First-principles data

Crystal	Symmetry	Functional	Remark	Formation energy referenced to the C222 phases of Si2GeO6 and GeC2O6 [meV per atom]
monoclinic SiGeCO6	P2	GGA-PBE	doubtful: the cell and its end members may not have kept one structure	-22.75